crystal; case; method; remark; result
otherwise H-covered Si(001)-2×1 with unrebonded SB steps; "reaction SiH3* + H* → SiH2* + H2(g) (elimination from an adsorbed fragment; the group's H leaves with the other site's H) at two neighbouring atoms of a step's edge (Si-SiH3 and Si-H), 4.73 nm² cell"; transition-state theory on r²SCAN+rVV10; not checked against measurements; "log10 of the rate constant in s⁻¹ at 400 °C -6.0; log10 of the rate constant in s⁻¹ at 600 °C -1.6; log10 of the rate constant in s⁻¹ at 800 °C 1.2; log10 of the rate constant in s⁻¹ at 1000 °C 3.1"
2×1 reconstruction of the clean Si(001) surface; reaction Si3H8(g) → SiH(SiH3)2* + H* (dissociative adsorption) at the two atoms of one dimer (bare Ge and bare Ge), 2.36 nm² supercell; transition-state theory on r²SCAN+rVV10; this method missed its lab check on barriers; "log k (base 10, s⁻¹) referenced to the adsorbed state, T = 800 °C 9.9; log k (base 10, s⁻¹) referenced to the adsorbed state, T = 1000 °C 10.1"
hydroxylated (101) surface of α-cristobalite SiO2, 4.9 OH nm⁻², all single silanols; "reaction O-Sn(NMe2)3* → O-SnH(NMe2)2* + MeN=CH2 (β-hydride elimination; following O-H* + Sn(NMe2)4 → O-Sn(NMe2)3* + HNMe2; the grafted Sn is bonded to one O of the surface), 1.63 nm² supercell"; transition-state theory on RPBE//r²SCAN+rVV10; not checked against measurements; "log10 of the rate constant in s⁻¹ at 100 °C -15.0; log10 of the rate constant in s⁻¹ at 200 °C -9.1; log10 of the rate constant in s⁻¹ at 300 °C -5.2; log10 of the rate constant in s⁻¹ at 400 °C -2.5"